Calculated properties

When bismuth substituting for silicon in wurtz-stannite Ag2CdSiS4 (1 of 4 replaced) is calculated with DFT (PBEsol), the total magnetic moment per cell is 0.926 μB and the largest atomic spin magnetic moment is 0.142 μB. We ran r2SCAN meta-GGA on Nb6Zn2Mg3In (I4mm) and found that its E_form is 0.04 eV/atom. When a neutral sulfur vacancy (site 3 of 3) in trigonal ordered W0.75Mo0.25S0.75Se1.25 (P3m1, no. 156) (periodic cell with 36 atoms) is calculated with r2SCAN+D3(BJ), the average outward movement of the atoms coordinating the defect site is -0.023 Å and the max. displacement of host atoms is 0.061 Å. We ran r2SCAN meta-GGA on tetragonal CoPt5(101) surface (P4/mmm, no. 123) (slab thickness = 10.6 Å) and found that its density of states within about 0.2 eV of the Fermi energy is 1.115 states/eV per atom, its spin polarisation of the electronic states near the Fermi level is -18.31 % and its largest atomic spin magnetic moment is 2.263 μB. We ran M05-2X on orthorhombic ordered In0.8Al0.2P0.6Sb0.4 (Imm2, no. 44) and found that its computed bandgap energy is 2.66 eV. When hexagonal PdGaO2 (P63/mmc, no. 194) is calculated with r2SCAN meta-GGA, the density of states within about 0.4 eV of the Fermi energy is 0.138 states/eV per atom. When Mg3Cu8Zn (Cm) is calculated with DFT-LDA, the density of states within about 0.4 eV of the Fermi energy is 0.356 states/eV per atom. When monoclinic MgHgZnTe3 (Cm, no. 8) is calculated with r2SCAN+D4, the harmonic mean of the directional hole effective masses is 0.253 m_e. We ran SOGGA on a (0001) slab of Ni2Sn3 (around 11 angstroms thick, outermost nickel swapped out for cobalt) and found that its work function φ is 3.96 eV. We ran BEEF-vdW on lanthanum substituting for titanium in Cu3Au-type TiPt3 (1 of 8 replaced) and found that its density of states within about 0.4 eV of the Fermi energy is 0.565 states/eV per atom. When silver substituting for platinum in A15 Mo3Pt (Pm-3n, no. 223) (1 of 8 replaced) is calculated with PBEsol+DMFT, the largest local d moment surviving at long times in the paramagnet is 0.136 μB and the max. instantaneous d moment is 1.781 μB. When tetragonal FeCoPtNi(100) surface (I-4m2, no. 119) (slab thickness = 5.5 Å) is calculated with r2SCAN+rVV10, the net magnetization is 1.60 μ_B/atom.